Computed values

According to DFT-PBEsol, tetragonal In-Zr-Al compound InZr$_6$Al (space group P4/mmm, no. 123) has a volumetric mass density of 6.857 g cm⁻³, an average nearest-neighbour interatomic distance of 3.062 Å, a lattice constant a of 4.369 Å, a c-axis lattice parameter of 8.743 Å and a mean bond length between the In site and its 12 nearest neighbours of 3.115 Å.
At the DFT-r2SCAN level, Fe6ZnGe (space group P4/mmm) shows a volumetric mass density of 8.172 g cm⁻³, an average nearest-neighbour interatomic distance of 2.567 Å, a lattice constant a of 3.641 Å, a c-axis lattice parameter of 7.252 Å and a mean bond length between the Zn site and its 12 nearest neighbours of 2.568 Å.
According to DFT-r2SCAN, monoclinic cesium thallium indium telluride (Cs$_2$TlInTe$_2$) (space group Pm, no. 6) (superlattice with a 1 + 1 repeat) has a volumetric mass density of 5.078 g cm⁻³, an average nearest-neighbour interatomic distance of 3.335 Å, a lattice constant a of 6.593 Å, a unit-cell edge length b of 4.908 Å, a c-axis lattice parameter of 8.490 Å and an angle between the a and c axes of the conventional cell of 90.00 °.
At the DFT-r2SCAN level, orthorhombic Co-Ni-Rh-Al compound CoNi$_2$RhAl$_4$ (space group Pmmm, no. 47) shows a volumetric mass density of 6.674 g cm⁻³, an average nearest-neighbour interatomic distance of 2.481 Å, a lattice constant a of 2.882 Å, a unit-cell edge length b of 5.769 Å, a c-axis lattice parameter of 5.793 Å and a mean bond length between the Rh site and its 14 nearest neighbours of 2.690 Å.
At the DFT-r2SCAN level, trigonal TaWSi$_2$C$_4$ (space group P3m1, no. 156) shows a volumetric mass density of 8.216 g cm⁻³, an average nearest-neighbour interatomic distance of 1.943 Å, a lattice constant a of 3.150 Å, a c-axis lattice parameter of 11.03 Å and a mean bond length between the Ta site and its 4 nearest neighbours of 2.055 Å.
According to DFT-r2SCAN, cubic Ti-Ag-In compound Ti$_6$AgIn (space group Pm$\bar{3}$, no. 200) has a volumetric mass density of 6.117 g cm⁻³, an average nearest-neighbour interatomic distance of 2.627 Å, a lattice constant a of 5.173 Å and an average nearest-neighbor distance around Ti (CN = 14) of 3.006 Å.
According to DFT-PBEsol, rhombohedral In$_2$SeS (space group R3m, no. 160) has a volumetric mass density of 5.927 g cm⁻³, an average nearest-neighbour interatomic distance of 2.788 Å, a lattice constant a of 3.902 Å, a c-axis lattice parameter of 21.72 Å and a mean bond length between the In site and its 6 nearest neighbours of 2.899 Å.
At the DFT-r2SCAN level, rhombohedral Pt$_4$Si$_3$Ge (space group R3m, no. 160) shows a volumetric mass density of 12.79 g cm⁻³, an average nearest-neighbour interatomic distance of 2.491 Å, a lattice constant a of 6.990 Å, a c-axis lattice parameter of 8.625 Å and a mean bond length between the Pt site and its 13 nearest neighbours of 2.954 Å.
According to DFT-HSE06, RbCu3TeSe (space group P3m1) has a volumetric mass density of 4.268 g cm⁻³, an average nearest-neighbour interatomic distance of 2.544 Å, a lattice constant a of 5.520 Å, a c-axis lattice parameter of 7.117 Å and a mean bond length between the Te site and its 3 nearest neighbours of 2.468 Å.
According to DFT-HSE06, trigonal CdZn$_2$Se$_2$Te (space group P3m1, no. 156) has a volumetric mass density of 5.431 g cm⁻³, an average nearest-neighbour interatomic distance of 2.550 Å, a lattice constant a of 4.217 Å, a c-axis lattice parameter of 10.50 Å and a mean bond length between the Cd site and its 4 nearest neighbours of 2.720 Å.
According to DFT-r2SCAN, orthorhombic Ca-Al-Ga compound CaAlGa$_2$ (space group Cmcm, no. 63) has a volumetric mass density of 4.263 g cm⁻³, an average nearest-neighbour interatomic distance of 2.753 Å, a lattice constant a of 4.347 Å, a unit-cell edge length b of 11.01 Å, a c-axis lattice parameter of 6.724 Å and a mean bond length between the Al site and its 9 nearest neighbours of 2.891 Å.
According to DFT-r2SCAN, L12 Pt$_3$Ag (space group Pm$\bar{3}$m, no. 221) (-1% uniaxial strain parallel to [110]) has a volumetric mass density of 18.46 g cm⁻³, an average nearest-neighbour interatomic distance of 2.778 Å, a smallest first-neighbour distance of silver of 2.778 Å, a largest Ag–ligand distance in the first coordination shell of 2.809 Å and a ⟨ε$_⊥$⟩ of 0.367 %.
At the DFT-r2SCAN level, orthorhombic Hf$_2$N$_2$Se (space group Immm, no. 71) shows a volumetric mass density of 8.816 g cm⁻³, an average nearest-neighbour interatomic distance of 2.255 Å, a lattice constant a of 3.573 Å, a unit-cell edge length b of 4.117 Å, a c-axis lattice parameter of 11.88 Å and a shortest interatomic distance involving Hf of 2.128 Å.
According to DFT-r2SCAN, tetragonal In-Pt-Ag compound In$_2$PtAg (space group P4/mmm, no. 123) has a volumetric mass density of 11.71 g cm⁻³, an average nearest-neighbour interatomic distance of 2.881 Å, a lattice constant a of 3.400 Å, a c-axis lattice parameter of 6.533 Å and a mean bond length between the In site and its 13 nearest neighbours of 3.072 Å.
At the DFT-PBEsol level, tetragonal Mn-Fe-Ag-Al compound MnFeAgAl$_3$ (space group I4/mmm, no. 139) shows a volumetric mass density of 6.252 g cm⁻³, an average nearest-neighbour interatomic distance of 2.538 Å, a lattice constant a of 4.024 Å, a c-axis lattice parameter of 19.66 Å, an average nearest-neighbor distance around Fe (CN = 8) of 2.490 Å and an average nearest-neighbor distance around Mn (CN = 8) of 2.490 Å.
According to DFT-r2SCAN, cubic platinum zinc silver antimonide (PtZnAgSb) (space group F$\bar{4}$3m, no. 216) has a volumetric mass density of 11.36 g cm⁻³, an average nearest-neighbour interatomic distance of 2.854 Å, a lattice constant a of 6.592 Å and a mean bond length between the Zn site and its 8 nearest neighbours of 2.854 Å.
According to DFT-r2SCAN, tetragonal Cu$_2$CaGeSe$_4$ (space group I$\bar{4}$2m, no. 121) has a volumetric mass density of 4.813 g cm⁻³, an average nearest-neighbour interatomic distance of 2.455 Å, a lattice constant a of 6.150 Å, a c-axis lattice parameter of 10.14 Å and a mean bond length between the Ca site and its 4 nearest neighbours of 2.856 Å.
At the DFT-r2SCAN level, hexagonal V-Pd-Ga compound VPdGa (space group P$\bar{6}$2m, no. 189) shows a volumetric mass density of 8.523 g cm⁻³, an average nearest-neighbour interatomic distance of 2.635 Å, a lattice constant a of 7.349 Å, a c-axis lattice parameter of 2.838 Å and a mean bond length between the Pd site and its 11 nearest neighbours of 2.699 Å.
At the DFT-r2SCAN level, orthorhombic calcium cadmium tin oxide (CaCdSn$_2$O$_6$) (space group Imm2, no. 44) shows a volumetric mass density of 6.510 g cm⁻³, an average nearest-neighbour interatomic distance of 2.093 Å, a lattice constant a of 5.661 Å, a unit-cell edge length b of 7.900 Å, a c-axis lattice parameter of 5.543 Å and a mean bond length between the Cd site and its 5 nearest neighbours of 2.333 Å.
According to DFT-r2SCAN, rhombohedral Ta-Mo compound Ta$_5$Mo$_2$ (space group R$\bar{3}$m, no. 166) has a volumetric mass density of 15.09 g cm⁻³, an average nearest-neighbour interatomic distance of 2.728 Å, a lattice constant a of 4.624 Å, a c-axis lattice parameter of 19.56 Å and a mean bond length between the Mo site and its 8 nearest neighbours of 2.792 Å.
At the DFT-r2SCAN level, tetragonal Ru-Rh-Al compound Ru$_2$Rh$_3$Al$_5$ (space group P4/mmm, no. 123) shows a volumetric mass density of 8.121 g cm⁻³, an average nearest-neighbour interatomic distance of 2.562 Å, a lattice constant a of 2.977 Å, a c-axis lattice parameter of 14.90 Å and a mean bond length between the Ru site and its 8 nearest neighbours of 2.552 Å.
According to DFT-r2SCAN, rhombohedral barium aluminum oxide (Ba$_3$Al$_4$O$_9$) (space group R$\bar{3}$m, no. 166) has a volumetric mass density of 5.825 g cm⁻³, an average nearest-neighbour interatomic distance of 2.073 Å, a lattice constant a of 5.457 Å, a c-axis lattice parameter of 22.01 Å and a mean bond length between the Al site and its 6 nearest neighbours of 1.984 Å.
According to DFT-r2SCAN, monoclinic vanadium tungsten nitride (VW$_2$N$_3$) (space group Cm, no. 8) has a volumetric mass density of 13.21 g cm⁻³, an average nearest-neighbour interatomic distance of 2.120 Å, a lattice constant a of 7.423 Å, a unit-cell edge length b of 2.830 Å, a c-axis lattice parameter of 5.626 Å and an angle between the a and c axes of the conventional cell of 101.5 °.
According to DFT-r2SCAN, KCd2GaSe4 (space group I-4) has a volumetric mass density of 4.476 g cm⁻³, an average nearest-neighbour interatomic distance of 2.572 Å, a lattice constant a of 6.142 Å, a c-axis lattice parameter of 12.78 Å and a mean bond length between the K site and its 4 nearest neighbours of 3.030 Å.